{"formula": "In2S2Se2Zn", "sg": "P1", "case": "Se on the S site (Se_S), 1a (0.35, 0.37, 0.25), allowed μ_i giving the lowest defect ΔH_f", "xc": "r2SCAN+rVV10 with HSE06 band edges", "ΔH_f (E_F = E_VBM + E_g/2) [eV]": -0.05}